Task: estimate the PET-MAD-S 1.6+D3(BJ) (machine-learned potential) result for F6 Na8 S1 [R-3].
Answer: elastic stiffness coefficient c11 60.09 GPa, elastic stiffness coefficient c12 38.78 GPa, elastic stiffness coefficient c13 20.25 GPa, elastic stiffness coefficient c33 47.05 GPa and elastic stiffness coefficient c44 7.02 GPa